Q: What does RPBE//rev-vdW-DF2 give for the reaction HBr* → Br* + H* on Al-terminated Al3Ta(110)?
A: The forward barrier E_a,fwd, referenced to the adsorbed reactant is 0.17 eV and the transition-state energy referenced to the vapour-phase reactant is 0.14 eV.

Task: estimate the optB88-vdW//rev-vdW-DF2 result for the reaction (MeCp)* → cyclo[C(CH2)CHCHCHCH]* + H* on Rh(111) (remark: the same calculation in rev-vdW-DF2 missed its lab check).
Answer: forward barrier E_a,fwd, referenced to the adsorbed reactant 0.47 eV

Q: What does optB88-vdW//rev-vdW-DF2 give for the dissociation step *SiF3CH3 → *CH3 + *SiF3 on the (110) facet of Mo (remark: the same calculation in rev-vdW-DF2 missed its lab check; the saddle is mainly another motion than the bond's breaking)?
A: The forward barrier E_a,fwd, referenced to the adsorbed reactant is 0.52 eV and the transition-state energy referenced to the vapour-phase reactant is 0.11 eV.

Q: What does RPBE//rev-vdW-DF2 give for the reaction Pt(Cp)* → Pt* + (Cp)* on Si-terminated PtSi(011) (axes b < a < c) (remark: the saddle has no imaginary mode on a rigid slab; the top lies below the separated reactants or products)?
A: The forward barrier E_a,fwd, referenced to the adsorbed reactant is 0.30 eV.

Q: What does RPBE//rev-vdW-DF2 give for the reaction Si(CH3)2(OC(CF3)(CHC(CF3)(O)))* → hfac* + Si(CH3)2* on Ru(0001) (hfac: hexafluoroacetylacetonate)?
A: The forward barrier E_a,fwd, referenced to the adsorbed reactant is 0.37 eV.

Q: What does rev-vdW-DF2 give for SiICH3* → CH3* + SiI* on the Si-terminated (10-11) surface of hexagonal MoSi2 (remark: this method missed its lab check)?
A: The forward barrier E_a,fwd, referenced to the adsorbed reactant is 1.27 eV.

Task: estimate the RPBE//rev-vdW-DF2 result for the reaction CO* → C* + O* on Ni-terminated δ-Ni2Si(100) (axes b < a < c) (remark: the surface itself rearranges; a much lower path may exist).
Answer: forward barrier E_a,fwd, referenced to the adsorbed reactant 2.73 eV and transition-state energy referenced to the vapour-phase reactant 1.23 eV

Q: What does optB88-vdW//rev-vdW-DF2 give for the reaction SiClI2* → SiClI* + I* on Si-terminated TaSi2(10-12) (remark: the same calculation in rev-vdW-DF2 missed its lab check)?
A: The forward barrier E_a,fwd, referenced to the adsorbed reactant is 0.08 eV.

Q: What does optB88-vdW//rev-vdW-DF2 give for the dissociation of adsorbed BH into adsorbed B and H on Ni(111) (remark: the same calculation in rev-vdW-DF2 missed its lab check)?
A: The forward barrier E_a,fwd, referenced to the adsorbed reactant is 0.88 eV.

Task: estimate the RPBE//rev-vdW-DF2 result for CH3CHNCH3(ads) → CH3CNCH3(ads) + H(ads) on Al-terminated θ-phase CuAl2(001).
Answer: forward barrier E_a,fwd, referenced to the adsorbed reactant 1.03 eV and transition-state energy referenced to the vapour-phase reactant -0.12 eV

Task: estimate the optB88-vdW//rev-vdW-DF2 result for the formation of Al(CH3CH(CH2)CH3)2* and Br* from Al(CH3CH(CH2)CH3)2Br* on the Al3Ti(110) slab terminated by Al atoms (remark: the same calculation in rev-vdW-DF2 missed its lab check).
Answer: forward barrier E_a,fwd, referenced to the adsorbed reactant 0.06 eV and transition-state energy referenced to the vapour-phase reactant -1.38 eV

Task: estimate the rev-vdW-DF2 result for CH3N(CH2)CH3* → CH3N(CH)CH3* + H* on Co(0001) (remark: this method missed its lab check).
Answer: forward barrier E_a,fwd, referenced to the adsorbed reactant 0.54 eV

Task: estimate the rev-vdW-DF2 result for the reaction Ir(CH2CHCH2)2* → Ir(CH2CHCH2)* + CH2CHCH2* on Ir(211) (remark: this method missed its lab check).
Answer: forward barrier E_a,fwd, referenced to the adsorbed reactant 0.25 eV

Q: What does optB88-vdW//rev-vdW-DF2 give for the bond scission of adsorbed SiCl3CH2CHCH2 that gives CH2CHCH2* and SiCl3* on the Si-terminated (111) surface of NiSi2 (remark: the same calculation in rev-vdW-DF2 missed its lab check)?
A: The forward barrier E_a,fwd, referenced to the adsorbed reactant is 1.42 eV and the transition-state energy referenced to the vapour-phase reactant is 0.16 eV.

Q: What does RPBE//rev-vdW-DF2 give for the reaction SiN(CH3)2* → N(CH3)2* + Si* on Si-terminated C54-TiSi2(111) (remark: the surface itself rearranges)?
A: The forward barrier E_a,fwd, referenced to the adsorbed reactant is 0.40 eV.

Q: What does rev-vdW-DF2 give for the reaction Ir(cyclo[CCHCHCHCH])(C2H4)2* → Ir(C2H4)2* + cyclo[CCHCHCHCH]* on Al/Ir-terminated IrAl(110) (remark: this method missed its lab check)?
A: The forward barrier E_a,fwd, referenced to the adsorbed reactant is 0.79 eV.